Simulation summary

vanadium dihydride (111) on top of potassium antimonide (0001); r²SCAN+rVV10 with HSE06 band edges (remark: this method failed a lab check: a barrier's change between two metals on one substrate); electron barrier 0.646 eV; hole barrier 0.223 eV
InTlTeO$_{6}$ (No. 150); r²SCAN; volume 13 Å³/atom
Gd3Si5 on InGaP2(110); r²SCAN; interface energy -0.111 J/m²
Pmc21 AlGaN2(100) [wurtzite (11-20)] on Cm InGa3N4(010) [wurtzite (11-20)]; r²SCAN+rVV10; work of separation 4.24 J/m²; shortest distance across 1.87 Å; interface dipole -0.117 eV
Pm-3m NbIr3(100) on Fm-3m CdO(100); r²SCAN+rVV10; shortest distance across 1.93 Å; interface dipole 1.55 eV
C2/m AlNbO4(110) on Fd-3m La2Hf2O7(110); r²SCAN+rVV10; work of separation 1.15 J/m²; shortest distance across 1.85 Å; interface dipole 1.12 eV
ZnCdOS (No. 29); HSE06; computed band gap 2.1 eV
rubidium chloride (100)/sodium bromide (100); r²SCAN+rVV10; work of separation 0.178 J/m²; shortest distance across 2.81 Å; interface dipole -0.544 eV